{"formula": "monoclinic HfO2(001) hydroxylated to 7.6 bridged OH groups/nm²", "case": "surface Hf atom (bonded to 6 O, and to N of the adsorbate; 1.1 Å below the adsorbate-free surface's top heavy atom) beside intact adsorbed HNMe2, θ = 0.95 nm⁻²", "xc": "PBEsol ΔSCF on r2SCAN+rVV10 geometries", "remark": "its lab check passed, but had no case like this; less sure for a transition metal in a compound", "XPS chemical shift of Hf 4f7/2 from the substrate component [eV]": -0.02}